Calculated properties

NaBr, neutral Br vacancy, rock-salt, charge 0, unpaired electrons: 1 by RPA+ on r2SCAN's orbitals (remark: this method missed its lab check) -> ΔEf referenced to half a gas-phase Br2 molecule 4.66 eV
potassium bromide, neutral Br vacancy defect, rock-salt, q=0, unpaired electrons: 1 by RPA+ on HSE06's orbitals (remark: this method missed its lab check) -> ΔEf referenced to half a gas-phase Br2 molecule 4.65 eV